First-principles data

With DD-PBE0 on HSE06 geometries, we obtain for Fe at the Ga position next to Li at the Ga position in gallium nitride (charge -2, spin 5/2, about Cs symmetry, nucleus: Ga with 4 N at 1.93 to 1.96 Å, 3.18 Å from the atom with the most spin, mean of 2 alike) (remark: the isotropic part lacks core polarization) a ⁶⁹Ga isotropic hyperfine coupling of 7.27 MHz and a Ga-69 dipolar hyperfine constant A_dip (A∥ = A_iso + 2A_dip) of 0.83 MHz.